DFT results

Measurements on PdO (P42/mmc) find a highest zone-centre phonon of 651 cm⁻¹ (B1g, highest of Raman-active modes only, Raman scattering). According to r2SCAN meta-GGA, tetragonal palladium oxide (P4_2/mmc, tetragonal) (remark: without LO-TO splitting) has an ω_max(Γ) of 607 cm^-1.

At the DFT (PBEsol) level, Cd2HgSe3 (I-4m2, tetragonal) shows an E_form of -0.44 eV/atom.

At the DFT (PBEsol) level, TlGaSe2 (thallium gallium diselenide) (I4/mcm, tetragonal) shows a calculated min. direct gap of 0.255 eV.

According to r2SCAN meta-GGA, CsCl-type RuZr (-1.5% biaxial strain in the (001) plane) (remark: doubtful) has a mean Fermi speed of 6.821 10⁵ m/s.